First-principles data

| Crystal | Theory | Remark | log₁₀ of the second-order rate constant (cm³ molecule⁻¹ s⁻¹) in the infinite-pressure limit at 100 °C | log₁₀ of the second-order rate constant (cm³ molecule⁻¹ s⁻¹) in the infinite-pressure limit at 200 °C | log₁₀ of the second-order rate constant (cm³ molecule⁻¹ s⁻¹) in the infinite-pressure limit at 300 °C | log₁₀ of the second-order rate constant (cm³ molecule⁻¹ s⁻¹) in the infinite-pressure limit at 400 °C |
|---|---|---|---|---|---|---|
| protonolysis reaction AlF3(g) + HBr(g) → AlBrF2(g) + HF(g) | transition-state theory with Eckart tunneling on ωB97M-V//ωB97X-D3(BJ) | this method missed its lab check on rates; overstated, as the saddle lies below the reactants | -12.5 | -11.8 | -11.5 | -11.5 |
| protonolysis reaction Ga(CH3)2Cl(g) + HCl(g) → Ga(CH3)Cl2(g) + CH4(g) | transition-state theory with Eckart tunneling on ωB97M-V//ωB97X-D3(BJ) | this method missed its lab check on rates | -19.1 | -17.8 | -16.9 | -16.3 |
| the gas-phase protolysis VCl4 + HI → VCl3I + HCl | transition-state theory with Eckart tunneling on PBE0-D3(BJ)//ωB97X-D3(BJ) | the same calculation in ωB97M-V missed its lab check on rates | -20.3 | -18.7 | -17.6 | -16.8 |
| vapor-phase ligand metathesis of GaH2(C2H5) with SiH4 giving GaH3 and SiH3CH2CH3 | transition-state theory with Eckart tunneling on PW6B95-D3(BJ)//ωB97X-D3(BJ) | not checked against measurements | -28.9 | -25.7 | -23.6 | -22.0 |